{"formula": "trigonal La4Sb2S3", "sg": "P-3m1", "xc": "PET-OMAD-S+D3(BJ) (machine-learned potential)", "remark": "without LO-TO splitting", "maximum zone-center phonon frequency (no LO-TO splitting) [1/cm]": 266}